Simulation summary

r2SCAN+U predicts that Li4Cr3VO8 (lithium chromium vanadium oxide) [C2/m] has a density of 4.28 g/cm^3 and an energy above the convex hull of competing phases of 4 meV per atom.
r2SCAN meta-GGA predicts that SrCo2H7 (strontium cobalt hydride) [Cmmm] has a maximum magnetic moment on an individual atom of 1.30 Bohr magnetons, a magnetic polarization J of 0.00 T, a magnitude of the spin polarization at the Fermi level of 0.0 % and a lowest energy among non-FM spin configurations, referenced to FM of -39 meV per magnetic atom.
r2SCAN+U gives Mg4NiO5 (magnesium nickel oxide) [R-3m] an incompressibility of 175 GPa.
r2SCAN+rVV10 predicts that SbAsTe3 [P3_1] has a volume of 32.4 A^3/atom.
derived from the RPA on the volume (on PBEsol's orbitals) gives K2NiF4-type Ba2ZrO4 a density (RPA) of 6.04 g/cm^3.
r2SCAN+rVV10 gives Tl2CdGeSe4 [I-42m] a calculated E_gap of 0.92 eV. Experiment gives Tl2CdGeSe4 (I-42m) a band gap of 1.71 eV (tetragonal).
r2SCAN+U+rVV10 gives Na3Mn2AuO6 (sodium manganese gold oxide) [P-1] a ΔE_f of -1.66 eV/atom.
r2SCAN meta-GGA gives Mn2TiTaO6 (manganese titanium tantalum oxide) [R3] a density of 6.44 g/cm^3 and an E_coh of 6.26 eV/atom.
GGA-PBE predicts that potassium vanadium trifluoride [P6_3/mmc] has a density of 3.08 g/cm^3, an energy above the convex hull of competing phases of 126 meV per atom and an E_coh of 4.53 eV/atom.
HSE06 hybrid DFT predicts that double perovskite Cs2AgInF6 [Fm-3m] has a magnetic moment of 0.00 μ_B/atom.
r2SCAN meta-GGA gives Ra2AcNbO6 [C2/m] a density of 8.30 g/cm^3, an energy above the convex hull of competing phases of -1 meV per atom and an E_coh of 6.18 eV/atom.
DFT-LDA predicts that KLi(ClO4)2 [P-3] (compare: mixture) has a LDA equilibrium volume of 12.34 A^3/atom and a LDA formation energy of -0.973 eV/atom.